amorphous Ga-Zn mixed oxide with a molar Ga-to-Zn ratio of 5:1, O atom (bonded to 3 Ga; 3.21 Å from the defect) at interstitial H (charge -1; as a hydroxyl; nearest metals Ga at 2.4 Å, Ga at 2.5 Å, Zn at 2.8 Å, Ga at 2.9 Å and Ga at 3.0 Å); r²SCAN (remark: not checked against measurements; a learned potential made the glass; metals trap two of the electrons; includes a lasting rearrangement of the glass; without the cell's charged background, about 0.2 eV higher per unit of positive charge; with the core hole its sign may differ); initial-state O 1s core-level shift (CLS) from the mean O binding energy in the defect-free film 0.60 eV; change in the atom's initial-state O 1s binding energy on introducing the defect -0.17 eV
InGaZnO4 in the amorphous state, O atom (bonded to 2 In and 1 Ga; 3.41 Å from the defect) at an O vacancy with one H 4.0 Å away (charge -1; as H on metal; the missing O was bonded to 1 In, 1 Ga and 1 Zn; the metals nearest to the vacant site are Ga at 1.4 Å, In at 1.7 Å, Zn at 2.2 Å, Zn at 3.3 Å and In at 3.5 Å); r²SCAN (remark: not checked against measurements; a learned potential made the glass; metals trap two of the electrons, and in HSE06 such forms are almost never as stable as charge +1; without the cell's charged background, about 0.2 eV higher per unit of positive charge; with the core hole its sign may differ); initial-state O 1s core-level shift (CLS) from the mean O binding energy in the defect-free film -0.23 eV; change in the atom's initial-state O 1s binding energy on introducing the defect -0.10 eV
amorphous Ga-Zn mixed oxide with a molar Ga-to-Zn ratio of 1:1, O atom (bonded to 1 Ga and 2 Zn; 1.83 Å from the defect) at interstitial H (charge +1; as a hydroxyl; nearest metals Ga at 2.4 Å, Zn at 2.5 Å, Ga at 2.6 Å, Zn at 3.1 Å and Zn at 3.1 Å); r²SCAN (remark: not checked against measurements; a learned potential made the glass; includes a lasting rearrangement of the glass; without the cell's charged background, about 0.2 eV higher per unit of positive charge; with the core hole its sign may differ); initial-state O 1s core-level shift (CLS) from the mean O binding energy in the defect-free film -0.16 eV; change in the atom's initial-state O 1s binding energy on introducing the defect 0.40 eV
amorphous In-Ga mixed oxide with a molar In-to-Ga ratio of 3:1, O atom (bonded to 4 In; 3.19 Å from the defect) at an O vacancy (charge 0; the missing O was bonded to 3 In; nearest metals In at 1.6 Å, In at 2.2 Å, In at 2.6 Å, In at 2.8 Å and Ga at 3.0 Å); r²SCAN (remark: not checked against measurements; a learned potential made the glass; with the core hole its sign may differ); initial-state O 1s core-level shift (CLS) from the mean O binding energy in the defect-free film 0.28 eV; change in the atom's initial-state O 1s binding energy on introducing the defect 0.22 eV